DFT results

aqueous oxidation of the Si-As bond of SiH2(OH)-AsH2 (a cluster model of arsenic-doped silicon) by H2O2 with HCl, 3 further explicit waters, etchant at 1 mol/L, its parts already together, multistep oxidation | PBE0-D3(BJ)/SMD//B3LYP-D4 (remark: this method missed its lab check) | ΔG‡ at 25 °C (maximum rise in G from the reactants or any prior minimum) 76.8 kJ mol⁻¹ | log10 of the Eyring rate constant per bond (s⁻¹) at 25 °C and 1 M preassociated etchant -0.7
outward diffusion of O at the Si-terminated C49-TiSi₂(021) surface, axes a < c < b, the most weakly bound atom of an adsorbed layer of 4.9 O atoms/nm² (4 per cell), with the others left on the surface, from its most stable site up to 2.37 Å deep to that on the surface | RPBE on rescaled rev-vdW-DF2 geometries (remark: not checked against measurements; the real surface would probably be partly covered by its own adatoms) | overall energy barrier without zero-point correction 0.18 eV
germanium (100)-(2×1) whose dimers each hold one OH and one hydrogen, all OH on the same side of the row, after 3.1 OH per nm² are replaced by chlorine, 1.28 nm² cell | rev-vdW-DF2//r2SCAN+rVV10 (remark: r2SCAN+rVV10 missed its lab check on level shifts) | vacuum level shift relative to the unmodified surface, referenced to the electrostatic potential deep in the slab 0.84 eV
O interstitial defect near the Al₂O₃–GaN(0001) interface, 3.8 Å into the amorphous Al2O3 from interface 1, the Ga face, (0001), of GaN against Al2O3, bonded to 2 Al + 1 O at charge 0, bonded to 3 Al at charge -2 | HISS (remark: one site in one model; shallow levels aren't counted) | thermodynamically stable charge state for EF at the GaN valence band maximum 0.00 e | stable defect charge state at EF = EC of GaN -2 e
(001) facet of monoclinic HfO₂ hydroxylated to 7.6 bridging OH sites per nm², band of the antisymmetric Hf-O stretch of O bonded to three Hf (mixed with the bend of OH bonded to two Hf; the highest in wavenumber of 3 such; one mode per cell) at the reacting site after the step O-H* + O-HfCl3* → (O)2HfCl2* + HCl (earlier: HfCl4 binds at O-H and loses Cl as HCl; one surface proton had also moved), 1.1 nm² cell | rev-vdW-DF2 (remark: not checked against measurements; the product may have lower forms) | infrared intensity I⊥ (per cell, field perpendicular to the surface plane) 67 km/mol
wurtzite GaN in P63mc, Mn on Ga's site next to P on N's site, charge 0, spin 2, about C3v symmetry, nucleus: Mn with 3 N at 1.99 Å and 1 P at 2.24 Å, part of the defect and with the most spin | r2SCAN on HSE06 geometries (remark: transition-metal guests' couplings missed their lab check; the orbital term is left out, and may be large) | isotropic ⁵⁵Mn HFC a_iso -54.5 MHz | axial hyperfine constant b(⁵⁵Mn) (A∥ = A_iso + 2b) -26.4 MHz
association complex formed by InCl₃ and SiH₂I₂ in the gas phase before they exchange ligands to yield InCl₂I and SiH₂ClI, singlet | ωB97X-D3(BJ) | In–Cl distance (bond broken in the reaction) 2.33 angstrom | MBO of the In–Cl bond that breaks in the reaction 0.93 | Si–I distance (bond broken in the reaction) 2.47 angstrom | MBO of the Si–I bond that breaks in the reaction 0.99 | r(In–I) for the bond made in the reaction 2.87 angstrom | indium-iodine bond order from Mayer analysis for the bond that the reaction forms 0.42
4H-CSi, As replacing Si adjacent to vanadium replacing Si, on the hexagonal site of Si and the quasi-cubic site of Si, net spin 0 μB at charge +2 and 1 μB at charge +1 | DD-r2SCAN (remark: the pair isn't bound at some charges) | (2+/1+) level relative to the valence band maximum 0.70 eV | (2+/1+) level's depth below the conduction band minimum 2.80 eV